compound	space group	method	abs(m_spin) on Np (SOC) [Bohr magnetons]	abs(m_spin) on Mo (SOC) [Bohr magnetons]	net spin magnetic moment including spin–orbit interaction [μB per formula unit]
Sr₂NpMoO₆	P2₁/c, monoclinic	r2SCAN+U	1.85	1.68	4.88